With DFT-LDA, we obtain for TaVO5 [Pmc21] (+3% biaxial strain in the (001) plane) (remark: doubtful) a directionally averaged hole effective mass (harmonic mean) of 5.604 m0. Calculations on Au₂AsPS₈ [P-4, No. 81] with TM yield a directionally averaged hole effective mass (harmonic mean) of 1.025 m0. With TASK, we obtain for Xe [Fm-3m] (at 2 GPa) a directionally averaged hole effective mass (harmonic mean) of 1.189 m0. Calculations on Li₄HfS₄ [I-42m, No. 121] with r²SCAN yield a directionally averaged hole effective mass (harmonic mean) of 1.637 m0, a Hill-averaged shear modulus GH of 14.75 GPa, a modulus of elasticity (Hill average) of 37.30 GPa, an elastic modulus C11 of 59.75 GPa and an elastic modulus C12 of 12.62 GPa. Calculations on phenacite-type germanium nitride (+3.6% shear deformation between [1-100] and [11-20]) with r²SCAN (remark: doubtful: two programs disagree under PBEsol) yield a directionally averaged hole effective mass (harmonic mean) of 6.773 m0. Calculations on La₄PdO₇ [C2/m, No. 12] with r²SCAN yield a directionally averaged hole effective mass (harmonic mean) of 1.925 m0. With MN15-L, we obtain for Hf₂TiS₅Se [P3m1, No. 156] a directionally averaged hole effective mass (harmonic mean) of 0.334 m0 and a median optical transition energy of 3.813 eV. Calculations on Li₂CdGeS₃Se [Cm, No. 8] with GGA-PBEsol (remark: doubtful: two programs disagree under PBEsol) yield a directionally averaged hole effective mass (harmonic mean) of 1.202 m0. With BEEF-vdW, we obtain for LiNb₁₃O₃₃ [C2/m, No. 12] (+2.25% shear deformation between [100] and [010]) (remark: doubtful: the cells may differ in a second way, such as a distortion that only some of them made, so their differences needn't come from the stated change) a directionally averaged hole effective mass (harmonic mean) of 8.080 m0. With WC, we obtain for Hf2PtNiSi2 [R3m] a directionally averaged hole effective mass (harmonic mean) of 0.687 m0. With mBJ, we obtain for Cs₂SrSnGeSe₄ [Cm, No. 8] (remark: doubtful) a directionally averaged hole effective mass (harmonic mean) of 0.685 m0. Calculations on Al2Ti2O7 [C2/m] with TASK yield a directionally averaged hole effective mass (harmonic mean) of 1.472 m0. Calculations on BeMg₃S₂Te₂ [R3m, No. 160] with r²SCAN yield a directionally averaged hole effective mass (harmonic mean) of 0.480 m0, a Hill-averaged shear modulus GH of 20.33 GPa, a modulus of elasticity (Hill average) of 53.85 GPa, an elastic modulus C11 of 84.64 GPa and an elastic modulus C12 of 34.68 GPa. Calculations on CI4 [I-42m] with DFT-LDA (remark: doubtful: it relaxed to a cell whose proportions differ from the given one's by over 8%) yield a directionally averaged hole effective mass (harmonic mean) of 0.668 m0. With GGA-PBEsol, we obtain for Sr3Sc2O6 [I4/mmm] a directionally averaged hole effective mass (harmonic mean) of 1.257 m0. Calculations on CdPb2SnTe3S [Pm] with mTASK (remark: doubtful: the gap is so narrow that the bands may be inverted) yield a directionally averaged hole effective mass (harmonic mean) of 0.146 m0.